DFT results

When tetragonal Sn₂ZnCa in P4/mmm, No. 123 is calculated with r²SCAN, the density is 5.37 g/cm³, the energy above competing phases is 97 meV/atom, the cohesive energy is 2.86 eV/atom and the states at Fermi level is 0.34 per eV per atom.
When SrLaCuRuO6 in Pc is calculated with r2SCAN+U, the density is 6.56 g/cm³ and the energy above competing phases is 0 meV/atom.
We ran r2SCAN+rVV10 on orthorhombic SnZn₃O₅ in Pmc2₁, No. 26 and found that its density is 6.26 g/cm³, its energy above competing phases is 64 meV/atom and its cohesive energy is 4.23 eV/atom.
We ran r²SCAN on monoclinic Ni₂Cu₃LiGe₂S₈ in P2, No. 3 and found that its density is 4.08 g/cm³ and its cohesive energy is 3.90 eV/atom.
When triclinic Sn₂SiS₄ in P1̄, No. 2 (spin-paired calculation) is calculated with r2SCAN+rVV10, the density is 3.78 g/cm³ and the cohesive energy is 4.04 eV/atom. When Sn2SiS4 (monoclinic, P21/c) is measured, the density is 3.869 g/cm³ (X-ray density).
When rhombohedral Ni₅Co₃Sc₂ in R3̄m, No. 166 is calculated with r²SCAN, the density is 7.24 g/cm³, the energy above competing phases is 54 meV/atom, the cohesive energy is 4.80 eV/atom and the states at Fermi level is 0.75 per eV per atom.
When monoclinic Fe₆Co₄ZnGeO₁₆ in Cm, No. 8 is calculated with r²SCAN, the density is 5.44 g/cm³, the energy above competing phases is 42 meV/atom, the cohesive energy is 5.01 eV/atom and the states at Fermi level is 0.15 per eV per atom.
When Sr2MoOS3 in P-1 is calculated with r²SCAN, the density is 4.05 g/cm³, the energy above competing phases is 132 meV/atom and the cohesive energy is 4.95 eV/atom.